With MACE-MPA-0 (machine-learned potential), we obtain for Ta2V3 (Fmmm) (remark: without LO-TO splitting) a highest zone-center phonon of 265 cm⁻¹.
With hybrid DFT (HSE06), we obtain for TiCoPtGa (I-4m2) a bulk modulus of 210 GPa.